Computed values

Within HSE06-D3(BJ)//r2SCAN+rVV10, the reaction aniline → C6H6N(CH3)* + H* (in which the surface's O-C bond parts, with what it took from the surface in brackets) on (101) surface of α-cristobalite SiO₂ at a coverage of 4.9 OCH₃ nm⁻² (A = 1.63 nm² per cell) (remark: r2SCAN+rVV10 missed its lab check on barriers) is found to have an activation barrier from the adsorbed state of 3.05 eV and an apparent barrier (transition state vs. separated reactants) of 2.40 eV.